With PBEsol, we obtain for a (11-20)-oriented surface of Ca₂Ni₃CuSi₂ (space group P3m1) (t_film = 6.0 Å) a surface energy γ of 1.55 J m-2.
Calculations on a (001)-oriented surface of MoInO₄ (space group P2₁/c) (t_film = 3.6 Å) with PET-OMat-S (machine-learned potential) yield a surface energy γ of 0.67 J m-2.
Calculations on the (11-20) surface of SrPdF6 (space group R-3m) (7.3 Å film) with r2SCAN yield a surface energy γ of 0.24 J m-2.
Calculations on a (100)-oriented surface of BaNiGa₃ (space group I4mm) (t_film = 11.0 Å) with GAM (remark: doubtful: it includes the strain energy of another functional's geometry) yield a surface energy γ of 0.60 J m-2.
Calculations on a (110)-oriented surface of VMo (space group Pm-3m) (t_film = 12.9 Å) with WC (remark: doubtful: it includes the strain energy of another functional's geometry) yield a surface energy γ of 2.93 J m-2.
With r2SCAN, we obtain for a (100)-oriented surface of SrNiAgGe (space group P4/nmm) (t_film = 7.9 Å) (remark: doubtful: it includes the strain energy of another functional's geometry) a surface energy γ of 0.79 J m-2.
Calculations on a (010)-oriented surface of In₃Al₂P₅ (space group C2/m) (t_film = 7.5 Å) with r2SCAN yield a surface energy γ of 0.67 J m-2.
Calculations on a (110)-oriented surface of YZr₄Ru₅ (space group P4/mmm) (t_film = 9.2 Å) with PBEsol yield a surface energy γ of 2.25 J m-2.
With LDA, we obtain for the (11-20) surface of CsSrSbBr6 (space group P312) (3.8 Å film) (remark: doubtful: it includes the strain energy of another functional's geometry) a surface energy γ of 0.28 J m-2.
Calculations on the (11-20) surface of Zr6AlO (space group R-3) (12.5 Å film) with vdW-DF3-opt1 (remark: doubtful: it includes the strain energy of another functional's geometry) yield a surface energy γ of 2.10 J m-2.
Calculations on a (10-10)-oriented surface of SrPt₂Ge (space group P6₃/mmc) (t_film = 3.8 Å) with PBEsol yield a surface energy γ of 1.58 J m-2.
Calculations on a (10-10)-oriented surface of ScCoGe (space group P-62m) (t_film = 16.5 Å) with MACE-MPA-0 (machine-learned potential) yield a surface energy γ of 1.82 J m-2.